Calculated properties

MgAg2Al in Fm-3m, no. 225 by LDA => volume 16.0 Å³ per atom
alpha-TeO2 in P41212, -2.4% uniaxial strain along [110] by PET-OMAD-S (machine-learned potential) => energy relative to the unstrained cell 3.475 meV/atom, uniaxial stress, positive in tension -3.329 GPa
SrBaZr2O6 in Fm-3m by rigid-ion Morse (force field) => shear modulus (Hill average) 102.8 GPa, Young's modulus (Hill average) 259.2 GPa, elastic constant C11 387.6 GPa, elastic constant C12 77.61 GPa, elastic constant C44 77.60 GPa, Poisson's ratio (Hill average) 0.261
WTe2 in Pnma, no. 62 by PET-MAD-S 1.6 (machine-learned potential) (remark: doubtful: it includes the strain energy of another functional's geometry) => energy of formation -0.11 eV per atom [experiment: WTe2 (Pmn21): formation enthalpy = -38 kJ/mol, or -0.131 eV/atom (single crystal, 298.15 K, fluorine combustion calorimetry)]